When CdCoS₂ [I-42d] is calculated with r2SCAN+rVV10, the volume is 21.1 Å³/atom. We ran r²SCAN on Sr23O22(O2)2 [Pmmm] and found that its bulk modulus is 81 GPa. We ran r²SCAN on Ta2FeGe6 [Immm] and found that its shear modulus is 105 GPa and its Young's modulus is 251 GPa. We ran r2SCAN+rVV10 on RbLaGeSeS₃ [P2₁] and found that its volume is 28.1 Å³/atom. We ran r²SCAN on the (10-10) Y₃CuSiS₇ surface [P6₃] and found that its ionization energy is 5.83 eV. We ran HSE on BaSi2Te5 [Fd-3m] and found that its calculated band gap is 1.64 eV. When LiMgCd₂ZnInS₆ [P2/m] is calculated with r2SCAN+rVV10, the shear modulus is 15 GPa and the Young's modulus is 40 GPa. We ran HSE on TiOF2·2H2O [P21] and found that its calculated band gap is 4.76 eV. We ran r²SCAN on Sc₄Hf₃Zr₂C₆N₂HF [R-3m] and found that its volume is 12.2 Å³/atom. We ran r2SCAN+rVV10 on Ba2Nb2O7 [Cmc21] and found that its net moment is 0.00 μB/atom. We ran r²SCAN on Y₃BeBS₇ [P6₃] and found that its volume is 20.0 Å³/atom. When Ca₃MgHfSi₃O₁₂ [Ia-3] is calculated with r2SCAN+U ΔSCF, scaled to measurement, the estimated energy of Ce³⁺'s lowest 4f-5d absorption is 2.72 eV. When CsLiNi6Sb2O12 [C2/m] is calculated with r2SCAN+U (remark: the magnetic order is undecided), the net moment is 0.18 μB/atom. We ran r²SCAN on the (10-10) SrAl₃ surface [P6₃/mmc] and found that its surface energy is 0.80 J/m2. When the (011) Bi₈Ti₁₆O₄₃ surface [P1] is calculated with r²SCAN (remark: may be polar), the surface energy is 0.97 J/m2. We ran r²SCAN on neutral V_La in La₂Pt₂SiAs [Imm2] and found that its change of the net moment by a vacancy is 0.00 μB. We ran r²SCAN on Sc5Ge3 [P63/mcm] and found that its shear modulus is 73 GPa and its Young's modulus is 172 GPa. We ran r²SCAN on the (001) Pd₆AsS surface [Pmc2₁] and found that its adsorption energy of whole H2 in r2SCAN is -0.44 eV. When TiNiZn₂ [Fm-3m] is calculated with r²SCAN, the bulk modulus is 147 GPa. When Pd₄InAl [P4/nmm] is calculated with r2SCAN+rVV10, the bulk modulus is 168 GPa. We ran HSE on erbium titanate [Fd-3m] (remark: 4f levels left out) and found that its calculated least direct gap is 4.54 eV. We ran r²SCAN on the (103) Lu₂Zn₄ThO₄S₅ surface [I-4m2] (remark: perhaps lowered by a distortion) and found that its surface energy is 0.83 J/m2. We ran r²SCAN on the (113) surface of HfPt5Zn [P4/mmm] and found that its surface energy is 1.84 J/m2. We ran r2SCAN+rVV10 on neutral V_Ba in Ba₃Ge₂O₄ [R-3m] (Ba-rich) and found that its defect formation energy is 5.35 eV. When ScZr₇C₈ [Fm-3m] is calculated with r²SCAN, the density is 6.21 g/cm³, the energy above competing phases is 19 meV/atom, the cohesive energy is 7.48 eV/atom and the states at Fermi level is 0.20 per eV per atom. We ran r²SCAN on CaOs₂Ge₂ [I4/mmm] and found that its calculated band gap is 0.00 eV. We ran r2SCAN+rVV10 on the (110) Mg₅N₂Te₂ surface [Pbam] and found that its surface energy is 0.77 J/m2. We ran r²SCAN on TlPb₇ [Fm-3m] and found that its density is 11.10 g/cm³, its energy above competing phases is 2 meV/atom, its cohesive energy is 2.72 eV/atom and its states at Fermi level is 0.58 per eV per atom. When Al₃HS₄ [C2] is calculated with r²SCAN, the net moment is 0.00 μB/atom. When Ni10Mn3O16 [C2/m] is calculated with r2SCAN+U, the energy of formation is -1.43 eV/atom. We ran r²SCAN on the (100) RbW₂O₆ surface [Pmma] (remark: on (100), next to Rb and W) and found that its energy of H2's fragments side by side in r2SCAN is -0.20 eV. We ran r²SCAN on LiHgBO₃ [C2/c] and found that its density is 6.32 g/cm³, its energy above competing phases is 44 meV/atom and its cohesive energy is 4.59 eV/atom.